(100)-oriented tetragonal RuMoV surface (space group P4/nmm, no. 129), 7.5 Å film | r2SCAN | work function: 3.85 eV
(10-11)-oriented hexagonal Ni6MgGe6 surface (space group P6/mmm, no. 191), 11.4 Å film | LDA | work function: 3.93 eV
(001)-oriented orthorhombic Co2IrW surface (space group Cmcm, no. 63), 8.3 Å film | r2SCAN+rVV10 | work function: 5.20 eV
(010)-oriented orthorhombic IrGeP surface (space group Pmn21, no. 31), 10.8 Å film | PBEsol (remark: doubtful) | work function: 4.54 eV
(100)-oriented orthorhombic GaAu4Hf surface (space group Cmmm, no. 65), 9.8 Å film | r2SCAN | work function: 4.89 eV
(10-10)-oriented hexagonal Hf6Sb2As surface (space group P-62m, no. 189), 6.5 Å film | HSE06 | work function: 3.81 eV
(001)-oriented cubic PtCaSi surface (space group P213, no. 198), 9.5 Å film | HSEsol | work function: 3.84 eV
(101)-oriented tetragonal CoSc4 surface (space group I4/m, no. 87), 8.9 Å film | PBEsol | work function: 2.96 eV
PdBaAs, (11-20)-oriented film, about 9 Å thick | PBEsol | work function: 3.33 eV
WTiC2 (space group P31m), (10-10) surface, 14.8 Å film | r2SCAN | work function: 5.04 eV
(010)-oriented orthorhombic In2AgNi surface (space group Imm2, no. 44), 10.8 Å film | mBEEF (remark: doubtful: the cell's symmetry or starting geometry may have kept it from a lower structure) | work function: 4.30 eV
Al4NiSc2Si2, (001)-oriented film, about 9 Å thick (on the ordered crystal's own axes), with Mg for the outermost Sc | PBEsol (remark: doubtful) | work function: 3.31 eV
(110)-oriented cubic IrMoZrHf surface (space group F-43m, no. 216), 6.9 Å film | TASK | work function: 3.93 eV
Cu2V, (101)-oriented film, about 10 Å thick ({331} on the underlying cubic axes) | HSE06 | work function: 4.33 eV
(110)-oriented tetragonal Ti5S4 surface (space group I4/m, no. 87), 19.7 Å film | r2SCAN | work function: 3.50 eV
(001)-oriented monoclinic Co3Hf2Si4 surface (space group P21/c, no. 14), 9.6 Å film | r2SCAN-L | work function: 4.45 eV
(0001)-oriented hexagonal Rh3V surface (space group P63/mmc, no. 194), 10.7 Å film | HSE06 | work function: 5.04 eV
(100)-oriented monoclinic IrCaB surface (space group C2/m, no. 12), 7.0 Å film | HSE06 | work function: 3.84 eV
RuO2 (space group C2/m), (100) surface, 20.7 Å film | TASK | work function: 5.56 eV [experiment: RuO2 (P42/mnm): work function = 4.9 eV]
Zr3PtCu2Al3 (space group P-62m), (10-10) surface, 11.4 Å film | r2SCAN | work function: 3.27 eV
SrInP (space group Pnma), (100) surface, 7.4 Å film | PBEsol | work function: 3.72 eV
InZnBa2, (110)-oriented film, about 14 Å thick, with Sr for the outermost Ba | PBEsol | work function: 2.97 eV
(101)-oriented tetragonal WNb4Si3 surface (space group I4/mcm, no. 140), 6.7 Å film | PBEsol | work function: 4.09 eV
(110)-oriented tetragonal BiScSe surface (space group P4/nmm, no. 129), 5.4 Å film | LDA | work function: 3.71 eV